Simulation summary

bare TiN(100) slab, tris(cyclopentadienyl)lanthanum adsorbed on a full inhibitor layer of butanethiol (bound by BuSH → C4H9S* + ½ H2; 5.6 per nm²), 1.78 nm² cell by transition-state theory on r²SCAN+rVV10 (remark: not checked against measurements; the reference layer relaxed to a lower form; with estimated vibrations) => Arrhenius E_des for intact molecular desorption at 250 °C 0.61 eV, log10 of the attempt frequency for molecular desorption in s⁻¹ at 250 °C 17.6, lg(k_des/s⁻¹), molecular desorption, T = 150 °C 10.3, lg(k_des/s⁻¹), molecular desorption, T = 250 °C 11.7, lg(k_des/s⁻¹), molecular desorption, T = 350 °C 12.6
amorphous HfO2 with 6.7 OH per nm², HfCl4 adsorbed on a full inhibitor layer of methanethiol (bound by MeSH + OH* → CH3S* + H2O; 3.3 per nm²), less one molecule per cell,, 1.19 nm² cell by transition-state theory on optB88-vdW//r²SCAN+rVV10 (remark: not checked against measurements; one patch of a glass that a learned potential made; with estimated vibrations) => Arrhenius E_des for intact molecular desorption at 250 °C 1.54 eV, lg(k_des/s⁻¹), molecular desorption, T = 150 °C -0.6, lg(k_des/s⁻¹), molecular desorption, T = 250 °C 2.9, lg(k_des/s⁻¹), molecular desorption, T = 350 °C 5.3
amorphous Al2O3 with 7.2 OH per nm², carrying the product of O-H* + MoCp2H2 → O-MoH2(C5H5)* + CpH, H2 adsorbed, 1.11 nm² cell by transition-state theory on ωB97M-V//r²SCAN+rVV10 (remark: not checked against measurements; one patch of a glass that a learned potential made; the slab has a lower form) => Arrhenius E_des for intact molecular desorption at 250 °C 0.03 eV, lg(k_des/s⁻¹), molecular desorption, T = 150 °C 12.4, lg(k_des/s⁻¹), molecular desorption, T = 250 °C 12.5, lg(k_des/s⁻¹), molecular desorption, T = 350 °C 12.5, lg(k_des/s⁻¹), molecular desorption, T = 450 °C 12.5
amorphous MoO₃ surface bearing 4.1 OH groups per square nanometer, a model of the native oxide on Mo metal, bis(ethylcyclopentadienyl)ruthenium adsorbed on a full inhibitor layer of butanethiol (bound by BuSH + OH* → C4H9S* + H2O; 4.1 per nm²), 1.46 nm² cell by transition-state theory on r²SCAN+rVV10 (remark: not checked against measurements; one patch of a glass that a learned potential made; with estimated vibrations) => Arrhenius E_des for intact molecular desorption at 250 °C 0.80 eV, log10 of the attempt frequency for molecular desorption in s⁻¹ at 250 °C 18.2, lg(k_des/s⁻¹), molecular desorption, T = 150 °C 8.7, lg(k_des/s⁻¹), molecular desorption, T = 250 °C 10.5, lg(k_des/s⁻¹), molecular desorption, T = 350 °C 11.8
clean Mo(110) surface, AlCl3 adsorbed on a full inhibitor layer of aniline (bound by aniline → C6H6N* + ½ H2; 2.6 per nm²), less one molecule per cell,, 1.54 nm² cell by transition-state theory on rev-vdW-DF2//r²SCAN+rVV10 (remark: not checked against measurements; with estimated vibrations) => Arrhenius E_des for intact molecular desorption at 250 °C 2.94 eV, lg(k_des/s⁻¹), molecular desorption, T = 150 °C -18.1, lg(k_des/s⁻¹), molecular desorption, T = 250 °C -11.4, lg(k_des/s⁻¹), molecular desorption, T = 350 °C -6.9
clean Ru(0001) surface, triisobutylaluminium adsorbed on a full inhibitor layer of (dimethylamino)trimethylsilane (bound by SiMe3(NMe2) → SiC5H14N* + ½ H2; 1.9 per nm²), less one molecule per cell,, 1.57 nm² cell by transition-state theory on r²SCAN+rVV10 (remark: not checked against measurements; with estimated vibrations) => Arrhenius E_des for intact molecular desorption at 250 °C 2.41 eV, log10 of the attempt frequency for molecular desorption in s⁻¹ at 250 °C 19.5, lg(k_des/s⁻¹), molecular desorption, T = 150 °C -9.2, lg(k_des/s⁻¹), molecular desorption, T = 250 °C -3.7, lg(k_des/s⁻¹), molecular desorption, T = 350 °C 0.0
amorphous Si₃N₄ bearing 4.3 fluorine atoms and 4.3 NH groups per square nanometer, bis(ethylcyclopentadienyl)ruthenium adsorbed, 1.16 nm² cell by transition-state theory on optB88-vdW//r²SCAN+rVV10 (remark: not checked against measurements; crowded by its periodic images; one patch of a glass that a learned potential made; the slab has a lower form) => Arrhenius E_des for intact molecular desorption at 250 °C 0.97 eV, lg(k_des/s⁻¹), molecular desorption, T = 150 °C 5.8, lg(k_des/s⁻¹), molecular desorption, T = 250 °C 8.0, lg(k_des/s⁻¹), molecular desorption, T = 350 °C 9.5, lg(k_des/s⁻¹), molecular desorption, T = 450 °C 10.6
Cu₂O(100) with 5.6 bridging OH/nm² (model of native copper oxide), HfCl4 adsorbed on a full inhibitor layer of 3-hexyne (bound by hexyne + H* → C6H11*; 2.8 per nm²), 1.43 nm² cell by transition-state theory on optB88-vdW//r²SCAN+rVV10 (remark: not checked against measurements; it binds more strongly between the inhibitors; with estimated vibrations) => Arrhenius E_des for intact molecular desorption at 250 °C 1.08 eV, lg(k_des/s⁻¹), molecular desorption, T = 150 °C 5.3, lg(k_des/s⁻¹), molecular desorption, T = 250 °C 7.8, lg(k_des/s⁻¹), molecular desorption, T = 350 °C 9.4
clean Cu(111) surface, bis(ethylcyclopentadienyl)ruthenium adsorbed on a full inhibitor layer of (dimethylamino)dimethyl(octyl)silane (bound by SiMe2(nOct)(NMe2) → SiC12H28N* + ½ H2; 1.3 per nm²), 1.48 nm² cell by transition-state theory on optB88-vdW//r²SCAN+rVV10 (remark: not checked against measurements; with estimated vibrations) => Arrhenius E_des for intact molecular desorption at 250 °C 0.86 eV, lg(k_des/s⁻¹), molecular desorption, T = 150 °C 8.0, lg(k_des/s⁻¹), molecular desorption, T = 250 °C 10.0, lg(k_des/s⁻¹), molecular desorption, T = 350 °C 11.3
a-SiO₂ with an OH site density of 4.1 sites/nm², MoCl5 adsorbed on a full inhibitor layer of octylphosphonic acid (bound by OctPO3H2 + OH* → PC8H18O3* + H2O; 4.1 per nm²), less one molecule per cell,, 1.45 nm² cell by transition-state theory on HSE06-D3(BJ)//r²SCAN+rVV10 (remark: not checked against measurements; one patch of a glass that a learned potential made; the reference layer relaxed to a lower form; the slab has a lower form; with estimated vibrations) => Arrhenius E_des for intact molecular desorption at 400 °C 0.73 eV, lg(k_des/s⁻¹), molecular desorption, T = 250 °C 9.5, lg(k_des/s⁻¹), molecular desorption, T = 400 °C 11.1, lg(k_des/s⁻¹), molecular desorption, T = 550 °C 12.1
(110) face of tungsten with a half monolayer of atomic oxygen adsorbed in threefold hollow positions (2×1 periodicity), HfCl4 adsorbed on a full inhibitor layer of (dimethylamino)trimethylsilane (bound by SiMe3(NMe2) → SiC3H9* + C2H6N*; 1.2 per nm²), less one molecule per cell,, 1.70 nm² cell by transition-state theory on r²SCAN+rVV10 (remark: not checked against measurements; with estimated vibrations) => Arrhenius E_des for intact molecular desorption at 250 °C 2.15 eV, log10 of the attempt frequency for molecular desorption in s⁻¹ at 250 °C 17.2, lg(k_des/s⁻¹), molecular desorption, T = 150 °C -8.4, lg(k_des/s⁻¹), molecular desorption, T = 250 °C -3.5, lg(k_des/s⁻¹), molecular desorption, T = 350 °C -0.1